Computed values

ordered Mg2Sc3Hf0.5Zr0.5 [I4/mmm, No. 139], +1% (001) biaxial strain by HISS -> calculated band gap 0.00 eV
Ba3Ag2Bi4 [C2/m] by HISS -> calculated band gap 0.00 eV
tin selenide [P2_1/m, No. 11] by rev-vdW-DF2 -> calculated lowest direct bandgap 0.621 eV; vs measured: SnSe (Pnma): smallest direct gap 1.3 eV (bulk)
Ga3AlSe3S [P3m1] by SCAN+rVV10 (remark: doubtful: it includes the strain energy of another functional's geometry) -> enthalpy of formation -0.69 eV/atom